Calculated properties

crystal & space group & theory & remark & result \\
\hline
yttrium manganese iron silicide YMnFeSi₂ & I-4m2 & DFT-r2SCAN & - & density of states within about 0.4 eV of the Fermi level 0.485 states/eV per atom; spin polarisation near the Fermi level 15.03 %; largest spin moment on one atom 2.687 μB \\
Ti3TaGe2 & P2/m & HSE12s+SOC & - & density of states within about 0.4 eV of the Fermi level 0.545 states/eV per atom \\
Ti₄TaNbMo₆ intermetallic & Cm & SOGGA & - & density of states within about 0.4 eV of the Fermi level 0.920 states/eV per atom; energy of mixing from Ti2NbMo3 and Ti2TaMo3 in the Amm2 structure 0.254 meV/atom \\
Ca2CdCuGa6 & C222 & DFT-PBEsol & - & density of states within about 0.4 eV of the Fermi level 0.280 states/eV per atom; highest zone-centre vibration of the computed cell 252.0 cm⁻¹; energy of mixing from CaCdGa3 and CaCuGa3 in the I-4m2 structure -8.147 meV/atom \\
PtPd₂Cd intermetallic & Cmmm & DFT-HSE06 & - & density of states within about 0.4 eV of the Fermi level 0.544 states/eV per atom \\
ZrTi2N & C2/m & HISS & - & density of states within about 0.4 eV of the Fermi level 0.339 states/eV per atom \\
zinc cadmium selenide ZnCd₅Se₆ & C2 & DFT (LDA) & - & density of states within about 0.4 eV of the Fermi level 0.070 states/eV per atom \\
Sn₂GePb₉ & P3m1 & rMS-RPBEl & - & density of states within about 0.4 eV of the Fermi level 0.350 states/eV per atom \\
Mg₃PtPd₂ intermetallic & P4/mmm & DFT-r2SCAN & - & density of states within about 0.4 eV of the Fermi level 0.254 states/eV per atom \\
cerium manganese silicide CeMnSi & P4/nmm & DFT-HSE06 & - & density of states within about 0.4 eV of the Fermi level 0.720 states/eV per atom \\
Mg₄Au₄AlGa₃ intermetallic & P-43m & SCAN & - & density of states within about 0.4 eV of the Fermi level 0.368 states/eV per atom \\
Ta2NbW3 & P4/mmm & r2SCAN+SOC & - & density of states within about 0.4 eV of the Fermi level 0.738 states/eV per atom \\
Ta2W3Mo & Amm2 & DFT-r2SCAN & - & density of states within about 0.4 eV of the Fermi level 0.447 states/eV per atom; highest zone-centre vibration of the computed cell 240.8 cm⁻¹; energy of mixing from W5Mo and Ta5Mo in the Cmmm structure -95.49 meV/atom \\
HfZr₄Cu intermetallic & P4/mmm & DFT-r2SCAN & - & density of states within about 0.4 eV of the Fermi level 1.078 states/eV per atom \\
strontium manganese cobalt arsenide SrMnCoAs₂ & F222 & DFT-PBEsol & - & density of states within about 0.4 eV of the Fermi level 0.699 states/eV per atom; shear modulus (Hill average) 36.29 GPa; Young's modulus (Hill average) 93.84 GPa; highest zone-centre vibration of the computed cell 315.6 cm⁻¹; largest spin moment on one atom 1.484 μB; Poisson's ratio (Hill average) 0.293 \\
calcium silver selenide CaAg₂Se₄ & I4₁/a & r2SCAN+SOC & doubtful: the average over energy may be far from the value at the Fermi level itself, and can even change the other way & density of states within about 0.4 eV of the Fermi level 0.286 states/eV per atom \\